Simulation summary

With r2SCAN+rVV10, we obtain for a surface O atom (bonded to Hf, and to Nb of the adsorbate; accepting an H bond from O; level with the adsorbate-free surface's top heavy atom) beside intact adsorbed NbCl5 on amorphous HfO$_2$ with 6.7 OH groups/nm² (adsorbed at an areal density of 0.84/nm²) (remark: one small patch, and a learned potential made the glass; a bond of the surface opens) a bond length O-Hf of 2.10 Å, a bond length O-Nb (to the adsorbate) of 1.87 Å and a hydrogen-bond length from H to its acceptor (accepted from O) of 1.48 Å. With G0W0@r2SCAN + r2SCAN relaxation energies, we obtain for the Si$_{\mathrm{i}}$ defect in cubic Sc$_2$O$_3$ (space group No. 206) (remark: a lower state may be missing; a charge may not be stable; the host's gap may be too narrow; not converged with the cell's size; not checked against measurements) a transition level above valence band (+1/0) of 4.79 eV. Calculations on an O atom (bonded to 3 In; 3.46 Å from the defect) at two interstitial H from a split H2 (charge 0; as one H on metal and a hydroxyl; the metals nearest to either H are In at 1.7 Å, In at 2.7 Å, In at 2.8 Å, In at 2.9 Å and In at 3.2 Å) in amorphous In$_2$O$_3$ with LAK on r2SCAN geometries (remark: such values missed their lab check; a learned potential made the glass; includes a lasting rearrangement of the glass) yield a quadrupole coupling C_Q of ¹⁷O of 5.85 MHz. Calculations on atomic F on B-precovered Ir(111) (23.3 B/nm²) (A = 1.03 nm²) with rev-vdW-DF2 (remark: the search may have missed a lower arrangement of the layer) yield a shortest bond from adsorbate F to surface B of 1.34 Å. Calculations on the reaction Cl* + H* → HCl(g) (recombinative desorption) at a threefold atom at the trench's edge and the dimer atom that it bears (In-Cl and As-H) on otherwise adsorbate-free β2(2×4) InAs(001) (surface supercell of 2.96 nm²) with r2SCAN+rVV10 yield a Cl-H distance at the transition state (a bond that the reaction forms) of 1.55 Å, a As-H distance at the transition state (a bond that the reaction breaks) of 1.84 Å, a In-Cl distance at the transition state (a bond that the reaction breaks) of 2.68 Å and a lower bound on the transition state's imaginary frequency of 505 cm-1. With RPBE//r2SCAN+rVV10, we obtain for the reaction SiH2Br2(g) → SiH2Br* + Br* (dissociative adsorption) at two bonded surface atoms (bare Ge and bare Ge) on H/Ge(110) surface, H-covered everywhere but the reaction site (surface supercell of 1.36 nm²) (remark: not checked against measurements) an adsorption energy before reaction (negative if bound) of 0.23 eV and a reaction energy (from the separated reactants to the product) of -0.65 eV. Calculations on Cd on Co's site in CoSi2 (space group Fm-3m) with r²SCAN yield a Bader charge of Cd of -0.42 e, a magnetic moment of Cd of 0 μB and a shortest Cd-Si distance of 2.57 Å. Calculations on the band of the antisymmetric N-C stretch of CH3 bonded to N (3 modes per cell) at the reacting site after the step Ge-O-H* + Hf(NMe2)4 → Ge-O-Hf(NMe2)3* + HNMe2 (earlier: GeCl4 binds at O-H and loses Cl as HCl, then H2O replaces the grafted group's Cl with OH, releasing HCl (three times)) on α-cristobalite SiO$_2$(101) slab bearing 4.9 single silanols (≡Si-OH) per square nanometer of surface (simulation cell of 1.6 nm²) with r2SCAN+rVV10 (remark: not checked against measurements; the product may have lower forms) yield an infrared intensity (per cell, field normal to the surface) of 4.0 km/mol. Calculations on the reaction Ru(PhEt)(chd)* → Ru(cyclo[C(CH2CH2)CHCHCHCHCH])(chd)* + H* on Ru(10-15) precovered with 11.8 H per nm² (1.69 nm² cell, PhEt: ethylbenzene, chd: 1,3-cyclohexadiene) with harmonic transition-state theory on rev-vdW-DF2 (remark: this method missed its lab check on clean surfaces' barriers; any barrier to entering the layer is left out; may be too fast, as any rise to the separated fragments isn't counted) yield a log10 of the reaction probability per collision from the gas (300 °C, if the layer doesn't block it) of 0.0. Calculations on atomic Al adsorbed on Al-terminated Al3Ti(110) precovered with 17.1 Al per nm² (A = 1.4 nm²) with r2SCAN+rVV10//rev-vdW-DF2 (remark: the same calculation in rev-vdW-DF2 missed its lab check on clean surfaces; the surface itself rearranges; the layer rearranges into a higher form than its reference, and a lower one may exist) yield a formation energy (against Al(s)) of 0.45 eV and a change in adsorption energy from the clean surface (positive if weaker) of 0.38 eV. With RPBE at r2SCAN's lattice, we obtain for Si$_{\mathrm{Zn}}$–Sn$_{\mathrm{Zn}}$ in B4 ZnO (charge +2, Cs symmetry, local vibrational mode: the highest of 6, mainly a stretch of O-Si) (remark: its lab check passed, but had no case like this) a harmonic wavenumber of 880 cm-1. Calculations on a freestanding 0.67-nm-thick (100)-oriented thin film of NbP (space group No. 109) (4 layers of atoms, upper face decorated with ordered chlorine adatoms at an areal density of 2.6 nm⁻²) with RPBE on rescaled r2SCAN geometries (remark: this method missed its lab check on elements' work functions) yield a work function (mean of the top and bottom faces) of 4.47 eV.